crystal; symmetry; case; functional; remark; result
HfZrO4; Pc; Ta on Hf's site next to Y on Hf's site, polar orthorhombic phase, Hf and Zr in alternate (001) planes, charge +1, spin 1/2, about C1 symmetry, nucleus: Ta with 7 O at 1.93 to 2.20 Å, part of the defect, 4.32 Å from the atom with the most spin; DD-PBE0 on HSE06 geometries; a lower, rearranged state exists; Voronoi spin population of the atom -0.001 electrons
NbB2; P6/mmm; K migration by the vacancy mechanism, on Nb's site, paired with a vacancy of Nb; optB86b-vdW on r2SCAN geometries; "not checked against measurements; activation energies built on it missed their lab check"; "barrier to migration parallel to the (001) plane 6.12 eV; upper bound on the migration barrier for three-dimensional diffusion 8.74 eV; highest saddle-point energy for solute jumps, relative to the most stable solute–vacancy pair 3.17 eV"
substitutional N on an O site near the amorphous SiO2/amorphous InGaZnO4 interface; -; site with 1 Ga, 1 In and 2 Zn neighbors in amorphous InGaZnO4, 3.0 Å away from interface 1; HISS; "one site in one model; includes a wider rearrangement of the stack; not converged with the cell's size; its depth differs with its charge; the same calculation in HSE06 missed its lab check"; "effective correlation energy U for defect charge q = +1 1.39 eV; effective correlation energy U for defect charge q = 0 -0.74 eV"
amorphous oxide with a metal composition of In:Ga:Zn = 1:3:6; -; "O atom (neighbours Ga at 1.82 Å (which has 4 O), Ga at 1.85 Å (4 O), Zn at 2.16 Å (3 O); 2.55 Å from the defect) at an O vacancy holding one H (charge -1; as H on metal; the missing O was bonded to 4 Zn; nearest metals Zn at 1.6 Å, Zn at 1.8 Å, Zn at 1.8 Å, Zn at 2.3 Å and Zn at 3.1 Å)"; HSE06 on r2SCAN geometries; "such values missed their lab check; a learned potential made the glass; metals trap two of the electrons, and in HSE06 such forms are almost never as stable as charge +1"; "¹⁷O quadrupole coupling C_Q (eQV_zz/h) 5.31 MHz; quadrupole asymmetry parameter η 0.37"
zinc-blende indium(III) phosphide; -; substitutional Si impurity at the In site neighboring a H interstitial defect (Si_In–H_i), charge 0, C3v symmetry, local vibrational mode: the 2nd highest of 7, a bend or wag of H across its bond to Si, 2-fold degenerate; RPBE at r2SCAN's lattice; -; vibrational wavenumber in the harmonic approximation using a cell with 64 sites and a single k point 882 cm^-1
ZrN; Fm-3m; in shear on (111) along [-1-12], other stresses relaxed; r²SCAN; past the first instability in r2SCAN; "E_strain at shear strain γ = 21% 248.9 meV atom⁻¹; E_strain at shear strain γ = 22.8% 284.1 meV atom⁻¹; E_strain at shear strain γ = 24.5% 315.5 meV atom⁻¹; E_strain at shear strain γ = 26.2% 347.5 meV atom⁻¹; E_strain at shear strain γ = 28% 378.0 meV atom⁻¹"
monoclinic gallia; -; substitutional Ca impurity at the Ga site neighboring a substitutional F impurity at the O site (Ca_Ga–F_O), charge +1, spin 1/2, on the O site with 3 Ga at a mean 1.91 Å and the Ga site with 6 O at a mean 2.00 Å, about C1 symmetry, nucleus: Ga with 6 O at 1.94 to 2.08 Å, 4.4 Å from the atom with the most spin; PBEsol on HSE06 geometries; -; "CQ(⁶⁹Ga) 11.4 MHz; Voronoi spin population of the atom 0.000 electrons"
aq. reaction producing NH3 + AlBrCl2(H2O) from HBr + AlCl2(NH2)(H2O); -; undissociated species, c = 1 mol/L, pure H2O as implicit solvent only; ωB97M-V/SMD//B3LYP-D4; checked against only a few measurements; "ΔG_rxn at 25 °C 7.8 kJ/mol; ΔE_elec of reaction 6.2 kJ/mol"
bare RuAl(110); -; ordered monolayer of the alkyne C14H26 (R-C≡CH → RCC* + ½ H2, R = dodecyl); rev-vdW-DF2; "this kind of calculation missed its lab check; r2SCAN+rVV10's magnetism here may be an artefact"; surface density that minimises the energy per adsorbed molecule (3.19, 3.99 and 5.32 compared) 3.99 molecules/nm²
Cu; Fm-3m; cleavage through a sheet of Ru on Cu sites in the (100) plane, 3.92 Ru per nm² or 1 per 4 primitive cells of the plane, neutral cell, cut between atomic planes 1.79 Å apart; r²SCAN; -; "unrelaxed E_sep (opening δ = 0.25 Å) 0.296 J/m^2; unrelaxed E_sep (opening δ = 0.45 Å) 0.760 J/m^2; unrelaxed E_sep (opening δ = 0.56 Å) 1.044 J/m^2; unrelaxed E_sep (opening δ = 0.65 Å) 1.279 J/m^2; unrelaxed E_sep (opening δ = 0.9 Å) 1.894 J/m^2; unrelaxed E_sep (opening δ = 1.4 Å) 2.804 J/m^2"
bare InAs(110) surface; -; "reaction Zn(CH3)2(g) → ZnCH3* + CH3* (dissociative adsorption; ZnCH3 goes to the As atom and CH3 to the In atom) at two bonded surface atoms (bare In and bare As), in-plane supercell area 1.57 nm²"; transition-state theory on r2SCAN+rVV10; this method missed its lab check on barriers; "log10(rate/s⁻¹) per free site from the gas at 1 Torr, 400 °C 4.3; log10(rate/s⁻¹) per free site from the gas at 1 Torr, 550 °C 3.9; log10(rate/s⁻¹) per free site from the gas at 1 Torr, 700 °C 3.7; log10 of the rate coefficient in s⁻¹ for crossing the barrier out of the adsorbed state at 400 °C 9.4; log10 of the rate coefficient in s⁻¹ for crossing the barrier out of the adsorbed state at 550 °C 10.0; log10 of the rate coefficient in s⁻¹ for crossing the barrier out of the adsorbed state at 700 °C 10.4"
amorphous In-Zn-O with In:Zn = 1:2; -; Zn atom (bonded to 4 O at 1.92 to 2.05 Å) (the lower in coupling of 2 such), undefected host, quenched structure no. 5; r²SCAN; "such values missed their lab check; a learned potential made the glass"; "⁶⁷Zn quadrupole coupling constant (C_Q) -24.0 MHz; quadrupole asymmetry parameter η 0.29"
clean (100) surface of TiN; -; "surface Ti atom (bonded to 5 N, and to Br of the adsorbate; level with the adsorbate-free surface's top heavy atom) beside adsorbed atomic Br, at a coverage of 0.86/nm²"; r2SCAN+rVV10; -; "minimum Ti–N bond length 2.13 Å; longest Ti–N bond 2.16 Å; r(Ti_surf–Br_ads) 2.54 Å"
Cl_O in amorphous In-Ga-Zn-O (In:Ga:Zn = 1:2:1); -; on a fourfold-coordinated O site with Zn (1.93, 1.94, 2.01 Å) and Ga (2.02 Å) neighbors in the pristine host; HISS; "a learned potential made the glass; not checked against measurements; one site in one model"; Fermi level, counted upwards from the conduction band minimum, at which the ion takes two electrons and parts into a neutral O vacancy and a distant ion (charge +1) 0.85 eV
tetragonal ordered Mg0.5Zn0.5Se; P-4m2; K on the Zn site, atomically ordered alloy; DD-RSH-CAM; "a lower state may be missing; a charge may not be stable; this method missed its lab check on levels"; free-to-bound emission linewidth at 300 K (electron capture in charge state 0) 0.37 eV
rutile TiO2; P42/mnm; Ru on Ti's site, net spin 2 μB at charge +2 and 3 μB at charge +1; DD-r2SCAN; "depends on the cell's size; the host also self-traps holes; from an extrapolated curve; such barriers missed their lab check, and real ones can be far lower"; "classical hole capture barrier at charge +1 from the configuration coordinate diagram 0.02 eV; Marcus barrier height for hole trapping at the defect with charge +1 0.03 eV"
elementary step HCOOH* → COOH* + H* on Cl-covered Rh(211) with 5.6 preadsorbed Cl atoms per nm²; -; slab cell with a surface area of 1.07 nm²; rev-vdW-DF2; "not checked against measurements; the layer rearranges into a higher form than its reference, and a lower one may exist"; ΔEr (each adsorbed species calculated separately) -0.09 eV
amorphous Ga-Zn-O with Ga:Zn = 2:1; -; "O atom (bonded to 2 Ga and 1 Zn; 3.14 Å from the defect) at an O vacancy holding one H (charge -1; as H on metal; the missing O was bonded to 3 Ga; nearest metals Ga at 1.5 Å, Ga at 1.7 Å, Ga at 2.1 Å, Zn at 3.6 Å and Ga at 3.6 Å)"; LAK on r2SCAN geometries; "such values missed their lab check; a learned potential made the glass; metals trap two of the electrons"; ¹⁷O quadrupole coupling C_Q (eQV_zz/h) 4.49 MHz
reaction EtCpH* → (EtCp)* + H* on Al-terminated NiAl(100); -; EtCpH: 1-ethylcyclopentadiene; rev-vdW-DF2; not checked against measurements; ΔEr (each adsorbed species calculated separately) -0.22 eV
an isolated pair of neutral Os and Ir atoms; -; lowest electronic state found, relative to the separate atoms; scalar-relativistic LDA; not checked against measurements; interaction energy at a separation of 1 Å 295.3 eV
amorphous oxide with a metal composition of In:Ga:Zn = 2:1:1; -; "Zn atom (bonded to 5 O; 3.93 Å from the defect) at an O vacancy (charge +2; the missing O was bonded to 3 In and 1 Zn; nearest metals In at 2.2 Å, In at 2.4 Å, In at 2.4 Å, Zn at 2.9 Å and Ga at 3.5 Å)"; LAK on r2SCAN geometries; "such values missed their lab check; a learned potential made the glass; includes a lasting rearrangement of the glass"; ⁶⁷Zn quadrupole coupling constant (C_Q) -16.9 MHz
polar Pca2₁ HfO2 with cation-site fractions of 6.25% Y and 6.25% Ta; -; biaxially strained (+2%) (001) film, single Hf28Y2Ta2O64 SQS, coherent polarization reversal by exchange of the polar and nonpolar spacer layers; LDA; not checked against measurements; "switching barrier Eb 23.2 meV per formula unit; E_reversed − E_initial (dopants fixed in place) -1.8 meV per formula unit; Ps = ΔP/2 along the c axis 50.2 μC/cm2"
F⁻ attack on a Si(OH)3-Ge(GeH3)3 cluster representing SiGe with Si–Ge bond rupture in aqueous medium; -; 1 M etchant, 3 more waters treated explicitly, associative channel; ωB97M-V/SMD//B3LYP-D4; this method missed its lab check; "electronic energy of the reactant complex relative to the isolated reactants -63.1 kJ/mol; electronic energy of the first saddle point (Si–F bond formation) measured from the separated reactants -45.1 kJ/mol; electronic energy of intermediate 1 (adduct) referenced to the infinitely separated reactants -64.2 kJ/mol; relative electronic energy of TS2 (Si-Ge scission, separated reactants as zero) -54.6 kJ/mol; ΔE_elec of INT2 (bond broken, new group on the center) vs. separated reactants -95.8 kJ/mol; relative electronic energy of TS3 (H transfer, separated reactants set to zero) -56.1 kJ/mol"
amorphous Ga-Zn-O with Ga:Zn = 1:5; -; 78 O atoms, undefected host, quenched structure no. 6; r²SCAN; "not checked against measurements; a learned potential made the glass"; "average initial-state O 1s binding energy shift of the 3 atoms bonded to 2 Ga and 2 Zn, relative to the average over all O atoms 0.24 eV; average initial-state O 1s binding energy shift of the 13 atoms bonded to 1 Ga and 2 Zn, relative to the average over all O atoms -0.29 eV; average initial-state O 1s binding energy shift of the 26 atoms bonded to 1 Ga and 3 Zn, relative to the average over all O atoms 0.16 eV; mean initial-state O 1s BE shift of the 30 atoms with 4 Zn nearest neighbors (vs. the overall O mean) -0.01 eV"
the reaction N2H4* → NH2NH* + H* on Ir(211) precovered with 1.6 hfac per nm²; -; 1.82 nm² cell, hfac: hexafluoroacetylacetonate; harmonic transition-state theory on r2SCAN+rVV10//rev-vdW-DF2; the same calculation in rev-vdW-DF2 missed its lab check on clean surfaces' barriers; "log10(kf/s⁻¹) at 200 °C 3.3; log10(kf/s⁻¹) at 300 °C 5.0; log10(kf/s⁻¹) at 400 °C 6.1; log10 of the site-normalized backward rate constant in s⁻¹ at unit coverages, 300 °C 3.7"
m-phase Hf0.5Zr0.5O2 (P21/c) containing yttrium at 9.38% and vanadium at 9.38% of all cations; -; zero external stress, random alloy modelled by one Hf13Zr13Y3V3O64 SQS; GGA-PBEsol; not checked against measurements; mean electronic dielectric constant 5.43
alpha-quartz germanium oxide; P3_121, #152; substitutional Mg impurity at the Ge site (Mg_Ge), net spin moment: 0 μB for charge 0, 1 μB for charge -1, metastable defect configuration for charge 0; HISS; "it has rearranged away from the named sites; a lower electronic state was found; one vibration describes it poorly; from an extrapolated curve; such values missed their lab check"; Huang–Rhys factor S for relaxation in charge state -1 from the geometry of charge state 0 290
α-cristobalite SiO2 (101) with silanol number αOH = 4.9 nm⁻² (single silanols); -; "Y atom (in C10H10O3Y; bonded to 8 C, and to 2 O of the surface) of the adsorbed product of the step O-Y(C5H5)2* + O3 → O-Y(C5H5)(C5H5O3)* (earlier: YCp3 binds at O-H and loses Cp as CpH), at a coverage of 0.61/nm²"; r2SCAN ΔSCF on r2SCAN+rVV10 geometries; "not checked against measurements; the product may have lower forms; less sure for a transition metal in a compound"; "core-level Y 3d5/2 binding-energy shift (relative to Y bonded to 15 C in gaseous YCp3) -0.17 eV; initial-state part of the Y 3d5/2 shift (relative to Y bonded to 15 C in gaseous YCp3) 0.15 eV; final-state (screening) part of the Y 3d5/2 shift (relative to Y bonded to 15 C in gaseous YCp3) -0.32 eV"
aqueous cleavage of the Si-Sb bond of Si(OH)3-SbH2 (a cluster model of antimony-doped silicon) by HF; -; 1 M etchant, 3 more waters treated explicitly, associative channel; B3LYP-D4/C-PCM; this method missed its lab check; Gibbs energy change at 25 °C on going from the structure at the foot of the ωB97M-V barrier to the one at its top 62.7 kJ/mol
elementary step RuCl4* → RuCl3* + Cl* on O-covered Ru(0001) with 9.8 preadsorbed O atoms per nm²; -; slab cell with a surface area of 1.02 nm²; r2SCAN+rVV10//rev-vdW-DF2; "the same calculation in rev-vdW-DF2 missed its lab check on clean surfaces' barriers; may be bound too weakly, as this method favours another spin"; "activation energy (Ea) relative to the adsorbed reactant state 0.37 eV; TS energy vs. gas-phase reactant -2.65 eV; TS energy shift, covered minus clean surface, gas-referenced 3.78 eV"
H2O2(ads) → OOH(ads) + H(ads) on the Ni(111) surface; -; -; r2SCAN+rVV10//rev-vdW-DF2; "the same calculation in rev-vdW-DF2 missed its lab check; only an estimate, as no saddle converged; a reactant or product has no intact minimum; further bonds break past the saddle"; "activation energy (Ea) relative to the adsorbed reactant state 0.42 eV; TS energy vs. gas-phase reactant -0.30 eV"
gaseous CH2CCHCHCHCCH; -; -; PBE0-D3(BJ); -; "dipole moment μ 0.93 D; HOMO eigenvalue -6.49 eV; theoretical frontier orbital energy gap 5.05 eV; zero-point vibration energy 260.7 kJ/mol; standard molar entropy S°_m(298 K) 349 J/(mol K)"